a free-standing (210) film of 12 cation layers cut from antipolar orthorhombic (Pbca) HfO2, indexed on a 10.0 × 5.2 × 5.0 Å cell, bare by r2SCAN+rVV10 (remark: not checked against measurements) -> spacing between cation layers 1 and 2 (counted from the surface, mean of both faces) 1.274 Å, spacing between cation layers 2 and 3 (counted from the surface, mean of both faces) 2.222 Å, spacing between cation layers 3 and 4 (counted from the surface, mean of both faces) 1.478 Å, spacing between cation layers 4 and 5 (counted from the surface, mean of both faces) 2.087 Å, spacing between cation layers 5 and 6 (counted from the surface, mean of both faces) 1.535 Å, spacing between cation layers 6 and 7 (counted from the surface, mean of both faces) 2.067 Å
vacuum-separated ZrO2 (010) slab containing 6 cation planes and constructed from the non-centrosymmetric orthorhombic structure (space group Pca2_1), bare slab, polar direction along c by r2SCAN+rVV10 (remark: not checked against measurements) -> spacing between cation layers 1 and 2 (counted from the surface, mean of both faces) 2.276 Å, spacing between cation layers 2 and 3 (counted from the surface, mean of both faces) 2.713 Å, spacing between cation layers 3 and 4 (counted from the surface, mean of both faces) 2.340 Å
free-standing (110)-cut membrane of rutile-structured SnO2 (P42/mnm) comprising 4 cationic layers, nothing adsorbed on either face by r2SCAN+rVV10 (remark: not checked against measurements) -> spacing between cation layers 1 and 2 (counted from the surface, mean of both faces) 3.399 Å, spacing between cation layers 2 and 3 (counted from the surface, mean of both faces) 3.353 Å
unsupported ultrathin film of alpha-phase Al2O3 (corundum, R-3c) consisting of 8 cation layers parallel to (0001), 1 adsorbed HCl per face per 20 Å² surface unit cell, indices based on a 4.8 × 4.8 × 13.0 Å unit cell by r2SCAN+rVV10 (remark: not checked against measurements) -> spacing between cation layers 1 and 2 (counted from the surface, mean of both faces) 1.996 Å, spacing between cation layers 2 and 3 (counted from the surface, mean of both faces) 2.212 Å, spacing between cation layers 3 and 4 (counted from the surface, mean of both faces) 2.159 Å, spacing between cation layers 4 and 5 (counted from the surface, mean of both faces) 2.157 Å
free-standing (001)-cut membrane of rutile-structured TiO2 (P42/mnm) comprising 10 cationic layers, 2×2 slab, coverage of 12 H2O per 84 Å² on each face by r2SCAN+rVV10 (remark: not checked against measurements; some molecules are loosely bound and turn easily; sensitive to the arrangement of H) -> spacing between cation layers 1 and 2 (counted from the face with the higher vacuum level) 1.537 Å, spacing between cation layers 2 and 3 (counted from the face with the higher vacuum level) 1.429 Å, spacing between cation layers 3 and 4 (counted from the face with the higher vacuum level) 1.519 Å, spacing between cation layers 4 and 5 (counted from the face with the higher vacuum level) 1.436 Å, spacing between cation layers 5 and 6 (counted from the face with the higher vacuum level) 1.515 Å, spacing between cation layers 6 and 7 (counted from the face with the higher vacuum level) 1.435 Å
a free-standing (100) film of 6 cation layers cut from antipolar orthorhombic (Pbca) Hf0.5Zr0.5O2, indexed on a 10.0 × 5.2 × 5.1 Å cell, Hf and Zr in alternate planes, with 2 × (O replaced by 2 F) on each face per 27 Å² cell by r2SCAN+rVV10 (remark: not checked against measurements) -> spacing between cation layers 1 and 2 (counted from the surface, mean of both faces) 2.547 Å, spacing between cation layers 2 and 3 (counted from the surface, mean of both faces) 2.672 Å, spacing between cation layers 3 and 4 (counted from the surface, mean of both faces) 2.351 Å
substrate-free (010) film of beta-Ga2O3 (C2/m) made up of 10 cationic layers, 3 adsorbed HF per face per 69 Å² surface unit cell, indices based on a 12.2 × 3.0 × 5.8 Å unit cell by r2SCAN+rVV10 (remark: not checked against measurements) -> spacing between cation layers 1 and 2 (counted from the surface, mean of both faces) 1.420 Å, spacing between cation layers 2 and 3 (counted from the surface, mean of both faces) 1.575 Å, spacing between cation layers 3 and 4 (counted from the surface, mean of both faces) 1.499 Å, spacing between cation layers 4 and 5 (counted from the surface, mean of both faces) 1.533 Å, spacing between cation layers 5 and 6 (counted from the surface, mean of both faces) 1.509 Å
a free-standing (01-11) film of 6 cation layers cut from hexagonal (P-3m1) La2O3, indexed on a 3.9 × 3.9 × 6.1 Å cell, at -2% biaxial strain, bare by r2SCAN+rVV10 (remark: not checked against measurements) -> spacing between cation layers 1 and 2 (counted from the surface, mean of both faces) 2.992 Å, spacing between cation layers 2 and 3 (counted from the surface, mean of both faces) 3.092 Å, spacing between cation layers 3 and 4 (counted from the surface, mean of both faces) 3.026 Å